Calculated properties

PET-OMat-S (machine-learned potential) gives V_Ga^{0} in orthorhombic Ga2Se3 (45-atom supercell, Se-rich conditions) a defect formation energy of 1.60 eV.
BEEF-vdW predicts that W2Sn2Te3S5 (P1) (remark: doubtful: it includes the strain energy of another functional's geometry) has a ΔHf of -0.17 eV per atom.